Simulation summary

* asymmetric ($\bar{5}$ 5 $\bar{2}$)/($\bar{1}$ 1 1) grain boundary with 61° misorientation in θ-CuAl$_2$: DFT-r2SCAN radius of the largest interstitial hole, to the nearest nucleus 2.18 Å
* Al$_3$Nb (space group I4/mmm), V_Al-V_Nb divacancy, Al3Ti-type structure: RPBE + transition-state theory with r2SCAN vibrations (remark: the same calculation in r2SCAN missed its lab check on diffusion in compounds; a lower path may exist) log10 of the defect's own diffusion coefficient in cm²/s at 300 °C (along c) -29.4
* cyclo[CH(SiH)CHCHCHCH](ads) → Cp(ads) + SiH(ads) on the Si-terminated (111) surface of C54-TiSi$_2$: optB88-vdW//rev-vdW-DF2 (remark: not checked against measurements; the surface itself rearranges) reaction energy (each species adsorbed separately) -0.12 eV
* hydroxylated m-ZrO$_2$($\bar{1}$11) with 4.5 × 10¹⁴ bridging OH/cm², bis(ethylcyclopentadienyl)ruthenium adsorbed on a full inhibitor layer of trimethoxy(propyl)silane (bound by Si(nPr)(OMe)3 + H* → SiC5H13O2* + CH4O; 2.3 per nm²), supercell area 1.33 nm², p$_{gas}$ = 10 Pa: transition-state theory on HSE06-D3(BJ)//r2SCAN+rVV10 (remark: not checked against measurements; with estimated vibrations) log10 of the equilibrium fractional coverage by the intact molecule, ignoring reactions (250 °C) -7.7
* gaseous Ge(OEt)3, name: triethoxogermanium: ωB97M-V//ωB97X-D3(BJ) O 2p share of the extra electron's orbital in the relaxed anion 31 %, Ge 4p share of the extra electron's orbital in the relaxed anion 31 %, Ge 4s share of the extra electron's orbital in the relaxed anion 26 %, C 2p share of the extra electron's orbital in the relaxed anion 5 %, root-mean-square radius of the extra electron's orbital in the relaxed anion 1.9 Å
* nitrogen-on-oxygen substitutional defect in amorphous indium-gallium-zinc oxide (In:Ga:Zn molar ratio of 1:3:2), original local environment of the O site: 1 Ga at 1.85 Å, 2 In at 2.06 and 2.12 Å, 1 Zn at 2.47 Å: HISS (remark: a learned potential made the glass; not checked against measurements, and a related check on crystals missed; a single hole may be bound too weakly; one site in one model) effective correlation energy U 1.17 eV
* the aqueous cleavage of the Ge-Si bond of GeH(SiH3)2-SiH3 (a cluster model of SiGe) by HF2⁻, 3 further explicit waters, etchant at 1 mol/L, direct path with no adduct: PBE0-D3(BJ)/SMD//B3LYP-D4 (remark: this method missed its lab check; the change with temperature is unreliable; ωB97M-V's barriers for Ge and SiGe are far above those from measured etch rates) log10 of the Eyring rate per bond in s⁻¹ (80 °C, 1 mol/L of etchant) -14.4
* amorphous InGaZnO$_4$, In atom (neighbours O at 2.11, 2.16, 2.16, 2.18 and 2.27 Å; nearest metal Zn at 3.05 Å; 2.26 Å from the defect) at an O vacancy (charge +1; the missing O was bonded to 3 In and 1 Ga; nearest metals In at 2.1 Å, In at 2.3 Å, Ga at 2.3 Å, In at 2.5 Å and Ga at 3.4 Å): DFT-r2SCAN (remark: not checked against measurements; a learned potential made the glass; it may ionize in a larger cell; this method's Ga and In couplings were 30 to 70% too small in two measured radicals; the isotropic part lacks core polarization; this form is never the stable one in HSE06) isotropic ¹¹⁵In hyperfine coupling 808 MHz, principal ¹¹⁵In hyperfine value (smallest in size) 793 MHz, principal ¹¹⁵In hyperfine value (middle in size) 794 MHz, principal ¹¹⁵In hyperfine value (largest in size) 836 MHz
* a free-standing (-101) film of 8 cation layers cut from monoclinic (P21/c) HfO2, with 3 HF taken up on each face per 35 Å² cell: r2SCAN+rVV10 (remark: not checked against measurements; sensitive to the arrangement of H; the k-mesh can miss a band edge) ionisation energy (mean of both faces) 8.05 eV, electron affinity (mean of both faces) 3.39 eV, calculated band gap (counting any surface states) 4.66 eV
* H:Si$_{0.5}$Ge$_{0.5}$(100)-(2×1) with both atoms of every dimer singly H-terminated, O atom (in C5H3F6O2; bonded to C, and to Si of the surface; accepting an H bond from O) of reacted hexafluoroacetylacetone (enol) (turned into C5H3F6O2 (with H from the slab, on Si)), θ = 0.82 nm⁻²: r2SCAN on r2SCAN+rVV10 geometries (remark: one random arrangement of the alloy; other products may be lower) Bader charge of O (ground state) -1.39 e, Bader charge of O (with the core hole, counting its charge) -0.82 e, adsorbate's gain of Bader electrons with the core hole (which overstates the charge transfer) 0.19
* C substituting for Si at the coincidence interface of C54 TiSi2(001) with Si-terminated 3C-SiC(111), 1 solute per 0.59 nm², 3:7 surface-cell coincidence, twist 10.7°, SiC strain 1.6% and 1%, axes set so that a < b < c: DFT-r2SCAN (remark: not checked against measurements; an idealized interface, with no sites tried inside the SiC; includes a transfer of charge that parted faces wouldn't have) free-surface segregation energy from a substitutional site in bulk TiSi2 (negative if bound) (solute on the SiC fracture surface) -0.99 eV
* 2H-AlN, phosphorus at the aluminum position, charge state -2, off-center P, phonon-carrier scattering neglected, directionally averaged: r2SCAN + T-matrix and Boltzmann transport (remark: this method missed its lab check on dopants that give free carriers; the defect's scattering is probably a little low; rough, as it's largely extrapolated to long waves) lattice thermal conductivity at 300 K (1e21 defects/cm³) 27.5 W/(m K)
* amorphous ternary oxide containing gallium and zinc in a mole ratio of 1 to 5, O atom (bonded to 2 Ga and 1 Zn; 3.38 Å from the defect) at an O vacancy holding one H (charge +1; as H on metal; the missing O was bonded to 1 Ga and 3 Zn; nearest metals Zn at 1.5 Å, Zn at 2.1 Å, Zn at 2.1 Å, Ga at 2.4 Å and Zn at 3.4 Å): DFT-r2SCAN (remark: not checked against measurements; a learned potential made the glass; without the cell's charged background, about 0.2 eV higher per unit of positive charge; with the core hole its sign may differ) initial-state O 1s binding-energy shift (relative to its element's mean in the defect-free film) 0.14 eV, initial-state O 1s binding-energy shift (relative to the same atom without the defect) 0.13 eV
* Li$_2$ZnGe (space group P6$_3$/mmc), after r2SCAN structural relaxation: LAK + Boltzmann transport with a constant mean free path (remark: the same calculation in r2SCAN missed its lab check; so anisotropic that a polycrystal's value can lie far from the mean) ordinary weak-field Hall coefficient at 295 K (negative if electron-like) (field along a) -26.5 ×10⁻¹⁰ m³/C, ordinary weak-field Hall coefficient at 295 K (negative if electron-like) (field along c) 33.0 ×10⁻¹⁰ m³/C, ordinary weak-field Hall coefficient at 295 K (negative if electron-like) (averaged over directions) -6.66 ×10⁻¹⁰ m³/C
* Co_6/β-Si$_3$N$_4$(0001) (bare surface), most stable isomer lying flat on the surface: r2SCAN+rVV10 (remark: the surface is metastable, as it has a lower form) shortest Co-Co distance within the cluster 2.29 Å, shortest distance to a surface N atom 1.88 Å, net Bader charge on the cluster 2.66 e, net Hirshfeld spin moment on the cluster 13.1 μB, adhesion energy against the free cluster frozen in this shape (positive if bound) 18.33 eV
* fluorite-type NiSi$_2$, interstitial fluorine diffusion, path: the lowest for long-range travel: DFT-PBEsol (remark: not checked against measurements) migration barrier 1.19 eV, migration volume (positive if pressure raises the barrier) 7.5 Å³, slope of the migration barrier with tensile biaxial strain in the (001) plane (minimum over orientations) -108 meV/%, slope of the migration barrier with tensile biaxial strain in the (001) plane (maximum over orientations) -10 meV/%, slope of the migration barrier with tensile strain under uniaxial stress along [100] (minimum over orientations) -32 meV/%, slope of the migration barrier with tensile strain under uniaxial stress along [100] (maximum over orientations) 25 meV/%
* gas-phase dissociation AlCl(OiPr)⁺ (rearranged) → Al(OiPr) + Cl⁺: ωB97M-V//ωB97X-D3(BJ) (remark: not checked against measurements) dissociation energy at 0 K 8.87 eV
* aqueous equilibrium [SiO2(C2H3O2)(OH)]²⁻ + C2H4O2 + H2O ⇌ [Si(C2H3O2)2(OH)4]²⁻, ligand, in any protonation state: acetate: r2SCAN-D4/SMD//B3LYP-D4 with no outer waters (remark: not checked against measurements, and ωB97M-V/SMD's mean absolute error on binding constants is 8.1 log units) log10 of the equilibrium constant at 25 °C 5.2
* amorphous ternary oxide containing indium and gallium in a mole ratio of 1 to 1, O atom (of a hydroxyl; neighbours Ga at 1.90 Å (which has 4 O), In at 2.28 Å (6 O), In at 2.56 Å (7 O); H at 0.979 Å; 0.98 Å from the defect) at interstitial H (charge +1; as a hydroxyl; nearest metals Ga at 2.4 Å, In at 2.7 Å, Ga at 3.0 Å, Ga at 3.0 Å and In at 3.1 Å), 1 eV smearing, energy calibration from the experimental ZnO peak position: r2SCAN with half a core hole (remark: not checked against measurements; a learned potential made the glass) peak cross-section of the O K-edge absorption (1st of 3 peaks) 0.75 Mb, peak cross-section of the O K-edge absorption (2nd of 3 peaks) 1.31 Mb, peak cross-section of the O K-edge absorption (3rd of 3 peaks) 0.96 Mb
* silylation channel of the gas-phase IrCl(CO)$_3$ + SiH$_4$ reaction leading to Ir(SiH$_3$)(CO)$_3$ + HCl: transition-state theory with Eckart tunneling on ωB97M-V//ωB97X-D3(BJ) (remark: not checked against measurements) log10 of the reaction probability per collision (100 °C, high-pressure limit) -13.2, log10 of the reaction probability per collision (200 °C, high-pressure limit) -11.2, log10 of the reaction probability per collision (300 °C, high-pressure limit) -9.9, log10 of the reaction probability per collision (400 °C, high-pressure limit) -9.0
* O vacancy near the amorphous Al$_2$O$_3$/amorphous InGaZn$_4$O$_7$ interface, at a depth of 0.4 Å in amorphous Al$_2$O$_3$ from interface 2: HISS (remark: one site in one model; shallow levels aren't counted; a nearby site is lower; a lower state of another sort isn't counted; includes a wider rearrangement of the stack; a lower structure may be missing) stable charge across the gap of amorphous InGaZn4O7 2 e
* bare Mo(110) versus amorphous Si$_3$N$_4$ with surface densities of 4.3 nm⁻² NH$_2$ and 4.3 nm⁻² NH, initial uptake of Mo(CO)6 after the inhibitor CF3COOH (100 Pa; a full layer wherever it stays), 10 Pa precursor partial pressure: transition-state theory on rev-vdW-DF2//r2SCAN+rVV10 (no better than guessing on published processes) (remark: this method missed its lab check on sticking probabilities; first steps on ideal surfaces, not a film's selectivity; one patch of a glass that a learned potential made; the limits are for a further step that takes 1 s or no time; the slab has a lower form; this approach missed its lab check on selectivity; uptake on Mo(110) is rough; uptake on Si3N4 may be too high) lower limit of log10 of the uptake rate on Mo(110) over that on Si3N4 (150 °C) -4.9, lower limit of log10 of the uptake rate on Mo(110) over that on Si3N4 (250 °C) -6.9, lower limit of log10 of the uptake rate on Mo(110) over that on Si3N4 (350 °C) -8.3, upper limit of log10 of the uptake rate on Mo(110) over that on Si3N4 (150 °C) -1.0, upper limit of log10 of the uptake rate on Mo(110) over that on Si3N4 (250 °C) -1.5, upper limit of log10 of the uptake rate on Mo(110) over that on Si3N4 (350 °C) -1.9
* amorphous InGaZnO_x (In/Ga/Zn molar ratio 2/2/1), In atom (with a share of the trapped electrons; neighbours O at 2.15, 2.18, 2.27, 2.31 and 2.39 Å; nearest metal In at 2.83 Å; 2.74 Å from the defect) at interstitial H (charge -1; as a hydroxyl; nearest metals Ga at 2.4 Å, In at 2.6 Å, In at 2.7 Å, In at 3.2 Å and In at 3.2 Å): r2SCAN ΔSCF (remark: not checked against measurements; a learned potential made the glass; metals trap two of the electrons, and in HSE06 such forms are almost never as stable as charge +1; includes a lasting rearrangement of the glass; without the cell's charged background, about 0.2 eV higher per unit of positive charge) core-level In 3d binding-energy shift (relative to its element's mean in the defect-free film) -0.39 eV
* gas-phase proton-transfer reaction SiBr$_4$ + HCl → SiBr$_3$Cl + HBr: ωB97X-D3(BJ) Si-Cl distance (new bond in the first product) 2.02 Å, Si-Cl Mayer bond order (new bond in the first product) 1.26, Hirshfeld charge on the Si in the first product 0.28 e, H-Br distance (new bond in the second product) 1.42 Å, H-Br Mayer bond order (new bond in the second product) 0.99
* an O vacancy with added H near the interface of amorphous SiO2 on amorphous InGaZnO4, 2.2 Å into the amorphous InGaZnO4 from interface 1: DFT-HSE06 (remark: one site in one model; the passivant doesn't stay bonded at the defect; includes a wider rearrangement of the stack; its depth differs with its charge; not checked against measurements) binding energy (positive if bound) relative to interstitial H 6.0 Å into the amorphous InGaZnO4 (Fermi level at the CBM of amorphous InGaZnO4) 0.10 eV
* elementary step TiBr4* + AlCl2* → AlBrCl2* + TiBr3* on Al-terminated Al3Ti(110): r2SCAN+rVV10//rev-vdW-DF2 (remark: this method puts whole depositions too far uphill; may include the slab's own magnetism; the program warned about an electronic state) reaction energy (each species adsorbed separately) -0.03 eV
* protolytic equilibrium [Cu(C$_6$H$_4$O$_2$)(H$_2$O)$_2$] ⇌ [Cu(C$_6$H$_4$O$_2$)(OH)(H$_2$O)]⁻ + H⁺ in aqueous medium, ligand, in any protonation state: catecholate: r2SCAN-D4/SMD//B3LYP-D4 with no outer waters and a literature proton hydration energy (remark: the same calculation in ωB97M-V/SMD missed its lab check; the method's mean absolute error on like measurements is 4.0 log units; a ligand is largely a radical, so the oxidation state is only formal) pKa at 25 °C 5.2
* reaction Ru(chd)* → Ru(cyclo[CH2CHCHCHCHCH])* + H* on Ru(0001), chd: 1,3-cyclohexadiene: rev-vdW-DF2 (remark: the barrier may be too low, as DFT didn't follow the whole path) C-H distance in the transition state (breaking bond) 1.50 Å, magnitude of the transition state's imaginary frequency (rigid slab) 801 cm-1, net Bader charge on the adsorbate in the transition state 0.21 e, zero-point correction to the forward barrier -0.14 eV
* cubic BAs (space group F-43m), interstitial Fe, with the pure elements as reservoirs: DFT-HSE06 (remark: a lower state may be missing; a hybrid suits this metal reservoir poorly; not checked against measurements) formation energy with Fermi level in mid gap 3.22 eV, most stable charge with Fermi level in mid gap 0.00 e, formation energy with Fermi level at valence band top (charge +1) 2.56 eV, formation energy with Fermi level at valence band top (charge 0) 3.22 eV
* gaseous InH3(CO), name: carbonyltrihydridoindium: ωB97X-D3(BJ) In-H distance (center to ligand) 1.722 Å, In-C distance 2.650 Å, C-In-H angle 93 degrees, H-In-H angle 120 degrees
* amorphous InGaZnO_x (In/Ga/Zn molar ratio 1/1/2), O atom (bonded to 2 Ga and 1 Zn; 2.77 Å from the defect) at an O vacancy (charge 0; the missing O was bonded to 1 Ga and 2 Zn; nearest metals Ga at 1.5 Å, Zn at 1.6 Å, Zn at 2.0 Å, Zn at 3.5 Å and Zn at 3.6 Å): HSE06 on r2SCAN geometries (remark: such values missed their lab check; a learned potential made the glass) quadrupole coupling C_Q of ¹⁷O 6.20 MHz
* amorphous Ga$_2$O$_3$, Ga atom (bonded to 4 O; 3.61 Å from the defect) at an O vacancy (charge 0; the missing O was bonded to 3 Ga; nearest metals Ga at 1.6 Å, Ga at 1.6 Å, Ga at 1.9 Å, Ga at 3.4 Å and Ga at 3.5 Å): LAK on r2SCAN geometries (remark: such values missed their lab check; a learned potential made the glass) quadrupole coupling C_Q of ⁷¹Ga 19.8 MHz